First-principles data

Crystal; System; Functional; Remark; Rigid dissociation energy for loss of neutral H (no atoms relaxed) [eV]
Si(110), with one H on each top Si atom; recoil ejection of H from the surface, kick 50° from the outward normal at a random open azimuth to the H atom, which has 1 H-Si bond to the surface and is outermost, 1.25 nm² cell at 0 K; RPBE on r2SCAN geometries; the same calculation in r2SCAN missed its lab check on differences between elements' cohesive energies; 3.33